Computed values

Q: What does r²SCAN give for CaPdAs in P6$_{3}$/mmc?
A: The absolute value of the nuclear quadrupole coupling constant of arsenic is 53.2 MHz and the highest As NQR frequency is 26.6 MHz.

Task: estimate the r2SCAN+rVV10 result for Y$_{5}$AsSe$_{5}$ in C2/m.
Answer: E$_{form}$ -2.13 eV/atom

Task: estimate the r2SCAN+U result for RbNa2UCl6 in R3, rhombohedral.
Answer: E$_{form}$ -2.18 eV/atom

Q: What does r²SCAN give for Ca$_{2}$Rh$_{5}$GaGe$_{2}$ in P4/mbm?
A: The Re ε$_{r}$ at 633 nm wavelength is 1.1 and the ε″(633 nm) is 22.

Q: What does r2SCAN+rVV10 give for Rb4Ce3PuTe8 in R-3m?
A: The volume is 39.5 Å3/atom.

Task: estimate the r²SCAN result for VAlB$_{4}$ in P6/mmm.
Answer: magnetization M 0.00 Bohr magnetons per atom

Task: estimate the r2SCAN+rVV10 result for K$_{4}$Ce$_{3}$PuSe$_{8}$ in R$\bar{3}$m.
Answer: volume 30.8 Å3/atom

Task: estimate the r²SCAN result for Ba$_{3}$CdTi$_{2}$O$_{8}$ in P$\bar{3}$m1.
Answer: average Ba Bader charge 1.59 e, average Cd Bader charge 1.33 e, average Ti Bader charge 2.16 e and average O Bader charge -1.30 e